Calculated properties

hexagonal Pt2Te(0001) surface in P63/mmc, No. 194, 8.7 Å slab; DFT-PBEsol; near-Fermi-level density of states (DOS, window half-width ≈ 0.2 eV): 0.509 states/eV per atom
tetragonal HfVGa in P4/nmm, No. 129; DFT-PBEsol; near-Fermi-level density of states (DOS, window half-width ≈ 0.2 eV): 0.857 states/eV per atom
CaCoSb2, (101) surface slab, ca. 8 Å thick, in the ordered crystal's own setting, outermost Sb sites occupied by P; DFT (r2SCAN); near-Fermi-level density of states (DOS, window half-width ≈ 0.2 eV): 0.504 states/eV per atom
AgAl3 in Pmmn, (100) surface, 8.7 Å film; vdW-DF-cx; near-Fermi-level density of states (DOS, window half-width ≈ 0.2 eV): 0.379 states/eV per atom
tetragonal NbRuRhAl(110) surface in P4mm, No. 99, 8.5 Å slab; hybrid DFT (HSE06); near-Fermi-level density of states (DOS, window half-width ≈ 0.2 eV): 0.341 states/eV per atom
tetragonal BaSr4Ca in P4/mmm, No. 123; HSEsol; near-Fermi-level density of states (DOS, window half-width ≈ 0.2 eV): 1.032 states/eV per atom
orthorhombic VIr2Al8(001) surface in Immm, No. 71, 16.6 Å slab; DFT (r2SCAN); near-Fermi-level density of states (DOS, window half-width ≈ 0.2 eV): 0.347 states/eV per atom
Sr3ZnIn in Cmcm, (001) surface, 11.3 Å film; DFT-PBEsol; near-Fermi-level density of states (DOS, window half-width ≈ 0.2 eV): 0.638 states/eV per atom
Pd3S2 in R32, (10-11) surface, 4.4 Å film; r²SCAN+SOC; near-Fermi-level density of states (DOS, window half-width ≈ 0.2 eV): 0.463 states/eV per atom
tetragonal SrYSb in I4/mmm, No. 139; DFT (r2SCAN); near-Fermi-level density of states (DOS, window half-width ≈ 0.2 eV): 0.997 states/eV per atom
trigonal Mg7In2(10-11) surface in P-31m, No. 162, 8.1 Å slab; hybrid DFT (HSE06); near-Fermi-level density of states (DOS, window half-width ≈ 0.2 eV): 0.344 states/eV per atom
orthorhombic Hf3MnN(110) surface in Cmcm, No. 63, 9.3 Å slab; DFT-PBEsol; near-Fermi-level density of states (DOS, window half-width ≈ 0.2 eV): 0.825 states/eV per atom; spin polarisation in the vicinity of the Fermi level: -6.23 %; largest atomic spin magnetic moment: 2.882 μB
tetragonal Hf2NiZnN(100) surface in P4/nmm, No. 129, 8.5 Å slab; DFT (r2SCAN); near-Fermi-level density of states (DOS, window half-width ≈ 0.2 eV): 0.361 states/eV per atom
trigonal Hf2TaC2N(11-20) surface in P3m1, No. 156, 4.8 Å slab; HSE12s; near-Fermi-level density of states (DOS, window half-width ≈ 0.2 eV): 0.315 states/eV per atom
tetragonal Ag3Cu(100) surface in P4/nmm, No. 129, 4.3 Å slab; r²SCAN+D3(BJ)-ATM; near-Fermi-level density of states (DOS, window half-width ≈ 0.2 eV): 0.264 states/eV per atom
ScSbSe in P4/nmm, (110) surface, 8.0 Å film; HISS; near-Fermi-level density of states (DOS, window half-width ≈ 0.2 eV): 0.312 states/eV per atom
orthorhombic ZrNi5B2 in Immm, No. 71; EV93; near-Fermi-level density of states (DOS, window half-width ≈ 0.2 eV): 0.437 states/eV per atom
MgSc3Zn, (010) surface slab, ~10 Å slab cut parallel to the {001} planes of the tetragonal parent structure; MVS; near-Fermi-level density of states (DOS, window half-width ≈ 0.2 eV): 1.001 states/eV per atom
orthorhombic CoPTe in Pmn21, No. 31; DFT (r2SCAN); near-Fermi-level density of states (DOS, window half-width ≈ 0.2 eV): 0.141 states/eV per atom
tetragonal Ta5Fe in P4/mmm, No. 123; vdW-DF-cx; near-Fermi-level density of states (DOS, window half-width ≈ 0.2 eV): 0.824 states/eV per atom; spin polarisation in the vicinity of the Fermi level: 5.40 %; largest atomic spin magnetic moment: 0.761 μB
triclinic La6CN2(110) surface in P-1, No. 2, 12.4 Å slab; DFT (LDA) (remark: doubtful: the cells may differ in a second way, such as a distortion that only some of them made, so their differences needn't come from the stated change); near-Fermi-level density of states (DOS, window half-width ≈ 0.2 eV): 1.048 states/eV per atom
monoclinic La5Ir2(001) surface in C2/c, No. 15, 7.3 Å slab; optB88-vdW; near-Fermi-level density of states (DOS, window half-width ≈ 0.2 eV): 1.077 states/eV per atom
Fe5Pt in R-3m, (11-20) surface, 7.7 Å film; DFT-PBEsol (remark: not the ground state); near-Fermi-level density of states (DOS, window half-width ≈ 0.2 eV): 1.013 states/eV per atom; spin polarisation in the vicinity of the Fermi level: -35.30 %; largest atomic spin magnetic moment: 2.901 μB
Ta4PtNi, (101) surface slab, thickness: approx. 8 Å; DFT (r2SCAN); near-Fermi-level density of states (DOS, window half-width ≈ 0.2 eV): 0.863 states/eV per atom